First-principles data

Compound	System	Theory	Remark	¹⁷O QCC (C_Q) [MHz]
amorphous ternary oxide containing gallium and zinc in a mole ratio of 2 to 1	O atom (bonded to 3 Ga; 3.03 Å from the defect) at an O vacancy with one H 3.5 Å away (charge -1; as H on metal; the missing O was bonded to 2 Ga and 1 Zn; the metals nearest to the vacant site are Ga at 1.3 Å, Ga at 1.8 Å, Zn at 2.1 Å, Ga at 3.2 Å and Ga at 3.5 Å)	HSE06 on r2SCAN geometries	such values missed their lab check; a learned potential made the glass; metals trap two of the electrons	4.59
amorphous ternary oxide containing indium and gallium in a mole ratio of 3 to 1	O atom (bonded to 2 In and 1 Ga; 2.60 Å from the defect) at an O vacancy (charge +2; the missing O was bonded to 2 In and 2 Ga; nearest metals Ga at 2.2 Å, Ga at 2.3 Å, In at 2.3 Å, In at 2.4 Å and Ga at 3.6 Å)	HSE06 on r2SCAN geometries	such values missed their lab check; a learned potential made the glass	4.91
amorphous Ga-Zn oxide (Ga:Zn = 5:1)	O atom (bonded to 3 Ga; 2.63 Å from the defect) at interstitial H (charge -1; as H on metal; nearest metals Ga at 1.6 Å, Ga at 2.3 Å, Ga at 2.8 Å, Ga at 2.9 Å and Zn at 3.0 Å)	HSE06 on r2SCAN geometries	such values missed their lab check; a learned potential made the glass; usually not the lowest form at this charge	4.72
amorphous In-Ga-Zn-O (In:Ga:Zn = 3:2:1)	O atom (bonded to 2 In and 1 Ga at 1.91 to 2.09 Å), defect-free, quenched sample 6	LAK on r2SCAN geometries	such values missed their lab check; a learned potential made the glass	5.30
amorphous In-Ga-Zn-O (In:Ga:Zn = 3:1:1)	O atom (bonded to 2 In and 2 Zn at 1.94 to 2.12 Å), defect-free, quenched sample 8	r2SCAN with semicore states	such values missed their lab check; a learned potential made the glass	-2.06
amorphous ternary oxide containing indium and zinc in a mole ratio of 1 to 3	O atom (bonded to 4 Zn; 3.18 Å from the defect) at an O vacancy with one H 3.9 Å away (charge -1; as H on metal; the missing O was bonded to 1 In and 3 Zn; the metals nearest to the vacant site are Zn at 1.5 Å, Zn at 1.7 Å, Zn at 1.8 Å, Zn at 2.6 Å and Zn at 2.9 Å)	LAK on r2SCAN geometries	such values missed their lab check; a learned potential made the glass; metals trap two of the electrons, and in HSE06 such forms are almost never as stable as charge +1	2.09
amorphous In-Ga-Zn-O (In:Ga:Zn = 2:1:3)	O atom (bonded to 1 In and 2 Zn; to 1 In and 3 Zn without the defect; 2.04 Å from the defect) at an O vacancy (charge +2; the missing O was bonded to 2 In and 2 Zn; nearest metals Zn at 2.1 Å, In at 2.3 Å, In at 2.3 Å, Zn at 2.4 Å and Zn at 3.5 Å)	LAK on r2SCAN geometries	such values missed their lab check; a learned potential made the glass	1.88
amorphous ternary oxide containing gallium and zinc in a mole ratio of 1 to 1	O atom (bonded to 2 Ga and 2 Zn; to 2 Ga and 1 Zn without the defect; 2.77 Å from the defect) at an O vacancy holding one H (charge -1; as H on metal; the missing O was bonded to 2 Ga and 1 Zn; nearest metals Ga at 1.2 Å, Ga at 1.7 Å, Zn at 2.7 Å, Ga at 3.5 Å and Zn at 3.6 Å)	HSE06 on r2SCAN geometries	such values missed their lab check; a learned potential made the glass; metals trap two of the electrons	3.81
non-crystalline Ga2O3	O atom (bonded to 3 Ga; 3.74 Å from the defect) at interstitial H (charge +1; as a hydroxyl; nearest metals Ga at 2.3 Å, Ga at 2.6 Å, Ga at 2.7 Å, Ga at 2.7 Å and Ga at 2.9 Å)	HSE06 on r2SCAN geometries	such values missed their lab check; a learned potential made the glass	6.37
amorphous ternary oxide containing indium and zinc in a mole ratio of 5 to 1	O atom (bonded to 3 In; to 4 In without the defect; 2.71 Å from the defect) at an O vacancy (charge 0; the missing O was bonded to 2 In and 1 Zn; nearest metals Zn at 1.7 Å, In at 2.1 Å, In at 2.5 Å, Zn at 2.7 Å and In at 3.0 Å)	HSE06 on r2SCAN geometries	such values missed their lab check; a learned potential made the glass; it may ionize in a larger cell	4.08
amorphous In-Ga-Zn oxide (In:Ga:Zn = 5:1:6)	O atom (bonded to 2 In and 3 Zn; 2.76 Å from the defect) at an O vacancy holding one H (charge -1; as H on metal; the missing O was bonded to 1 In and 2 Zn; nearest metals Zn at 1.9 Å, Zn at 2.0 Å, In at 2.4 Å, In at 2.7 Å and Zn at 2.8 Å)	LAK on r2SCAN geometries	such values missed their lab check; a learned potential made the glass; metals trap two of the electrons, and in HSE06 such forms are almost never as stable as charge +1	2.68
amorphous ternary oxide containing indium and gallium in a mole ratio of 1 to 1	O atom (bonded to 3 In; 3.90 Å from the defect) at interstitial H (charge -1; as H on metal; nearest metals In at 1.8 Å, In at 2.1 Å, In at 3.1 Å, Ga at 3.3 Å and Ga at 3.3 Å)	LAK on r2SCAN geometries	such values missed their lab check; a learned potential made the glass; usually not the lowest form at this charge; includes a lasting rearrangement of the glass	3.82